In₄Bi₃Sb in I4mm, #107 / OFR2 / calculated band-gap energy: 0.0 eV